Computed values

Crystal	Case	Functional	Remark	N_contacts/A for O(film)–Mo(electrode) [per nm²]	Shortest contact distance between film O and electrode Mo atoms [angstrom]	Mean contact distance between the film's oxygen and the electrode's molybdenum atoms [angstrom]	N_contacts/A for Hf(film)–Mo(electrode) [per nm²]	Shortest contact distance between film Hf and electrode Mo atoms [angstrom]	Mean contact distance between the film's hafnium and the electrode's molybdenum atoms [angstrom]
a shorted capacitor of polar (Pca21) Hf0.5Zr0.5O2 (001) between Mo(110) electrodes	8 cation planes thick, ordered alloy, bcc Mo strained to fit the film, abrupt single-domain model, polarization counted from cubic fluorite, with 1 O added for each outermost cation at its top interface, polarized toward the top interface, at the interface that the polarization points toward	r2SCAN+rVV10	not checked against measurements	31.6	2.04	2.21	15.1	2.96	3.43